DFT results

1. CaNa₂SbH in P4/mmm: DFT (LDA) (remark: doubtful) hole mass (harmonic mean over directions) 0.423 m_e
2. Sn₃Rh₂IrMn₃Ti₃ in Imm2: HISS+SOC hole mass (harmonic mean over directions) 0.503 m_e, energy of mixing from TiMnRhSn and TiMnIrSn in the F-43m structure -0.421 meV/atom